First-principles data

crystal, space group, system, functional, remark, result
LiInRh₄O₈, "F4̄3m, #216", "neutral vacancy on the O sublattice (next to 1 In and 3 Rh), 28-atom cell, μ_i = μ_i(pure element)", r2SCAN meta-GGA, -, formation enthalpy 2.8 eV
In₃GaAs₂Sb₂, "Pmm2, #25", "Pb atom occupying an In lattice site (site 2 of 2), on 1 of 12 sublattice sites", r2SCAN+SOC, doubtful: it includes the strain energy of another functional's geometry, substitution energy 1.3 eV
Mg₅Y, "R32, #155", "neutral vacancy on the Mg sublattice (next to 10 Mg and 2 Y), 24-atom cell, Mg-rich growth conditions", optB88-vdW, doubtful: it includes the strain energy of another functional's geometry, formation enthalpy 0.9 eV
Cs₂Lu₂Bi₂S, "I4/mmm, #139", "neutral vacancy on the Cs sublattice, 35-atom cell, μ_i = μ_i(pure element)", r2SCAN meta-GGA, -, formation enthalpy 1.8 eV
TaNbInC, P-6m2, -, r2SCAN+SOC, -, electronic DOS in a window of about ±0.4 eV centered on the Fermi energy 0.404 states/eV per atom
MgAg₈Sn₂, "C2/m, #12", "(110) surface plane, t_film = 7.9 Å", SevenNet-l3i5 (machine-learned potential), -, specific surface energy 0.8 J/m²
YAl, -, "(001) film, about 11 Å thick, with In for the outermost Al", DFT (PBEsol), -, average nearest-neighbor distance 2.936 Å; separation of the outermost nuclei along the surface normal 9.314 Å; first-neighbor distance from a substitutional site to the film's host atoms 2.890 Å
Ta2VC2, R-3m, "(11-20) surface, 7.7 Å film", HISS+SOC, -, electronic DOS in a window of about ±0.2 eV centered on the Fermi energy 0.349 states/eV per atom
Pb7S2Se3Te2, P-1, "Br substituting for Se (site 1 of 2), 1 in 6", rev-vdW-DF2, doubtful: it includes the strain energy of another functional's geometry, substitution energy -0.2 eV
CdI2-type CaI₂, "P3̄m1, #164", "2D form, 2 layers thick", DFT-LDA, -, directional harmonic mean hole mass ⟨1/m_h*⟩⁻¹ 3.553 m_0
Ga₄SnSb₂Te, "I4̄2m, #121", "P atom occupying a Te lattice site, on 1 of 4 sublattice sites", HSE06 hybrid DFT, -, substitution energy 0.7 eV
SrIrCuZn, "R3m, #160", "(112̄0) surface plane, t_film = 10.7 Å", r2SCAN meta-GGA, -, specific surface energy 1.1 J/m²
Sr₂La₂O₅, "Cmce, #64", "(001) surface plane, t_film = 13.6 Å", HSE06 hybrid DFT, -, electron affinity (EA) 1.1 eV
AlAsSe3, C2/m, "I substituting for Se (next to 2 Al and 1 As), 1 in 18", DFT-LDA, doubtful: it includes the strain energy of another functional's geometry, substitution energy 0.3 eV
Y₂CS, "P6₃/mmc, #194", -, r2SCAN+rVV10, -, conduction-band effective mass 0.24 m_0
W₂Mo, "C2/m, #12", "Mn atom occupying a W lattice site (next to 6 Mo and 2 W), on 1 of 16 sublattice sites", r2SCAN meta-GGA, -, substitution energy 0.5 eV